Calculations on a P_Rh center in cubic Rh in No. 225 with RPBE (remark: not checked against measurements) yield a relative formation energy of P (most stable site = 0) of 0.00 eV.